Q: What does r²SCAN with HSE06 band edges give for crystalline Ru on HfSiO4, with 4.5 interfacial O atoms per nm² (remark: a learned potential made the glass; doubtful)?
A: The φBp is 3.405 eV.

Q: What does r²SCAN with hybrid band edges give for amorphous Hf0.7Ge0.3O1.45N0.36 on 4H-SiC (remark: a learned potential made the glass)?
A: The VBO (barrier for holes from 4H-SiC into Hf0.7Ge0.3O1.45N0.36) is 1.341 eV.

Q: What does r2SCAN give for crystalline MoW on HfO2, with 2 interfacial O atoms per nm² (remark: a learned potential made the glass)?
A: The work function Φ of the detached electrode is 4.962 eV and the unrelaxed W_sep is 2.726 J/m².

Task: estimate the r2SCAN result for an a-SiO2/mostly crystalline HfO2 interface with a 50/50 Ca/Nb mixed-oxide layer at 3.6×10¹⁴ cations per cm² (remark: a learned potential made the glass; this method failed its lab check).
Answer: threshold voltage shift -0.224 V, thickness gain 1.373 Å and (E − E_crystalline oxide) per cation -0.488 eV

Task: estimate the r2SCAN result for YIn3 on 6H-SiC(0001).
Answer: γ_int 1.23 J/m²

Q: What does r²SCAN with hybrid band edges give for the GaN/Al0.7Si0.3O1.65 interface (remark: a learned potential made the glass; this method failed a lab check: barrier for electrons)?
A: The CBO (Al0.7Si0.3O1.65 minus GaN) is 3.329 eV.

Q: What does r²SCAN+rVV10 give for the pyrochlore Ca2Ta2O7(100)/tetragonal ZrO2(001) interface?
A: The work of separation is 1.49 J/m², the shortest nearest-neighbor distance across the interface is 2.09 Å and the interface dipole (ID) is 0.65 eV.

Q: What does r²SCAN+rVV10 give for fluorite-type SrF2(110) covered by Sr(111) (remark: this method failed a lab check: a work of adhesion's change between two substrates)?
A: The work of separation is 0.61 J/m² and the work of adhesion Wad (at most 2γ_metal) is 0.61 J/m².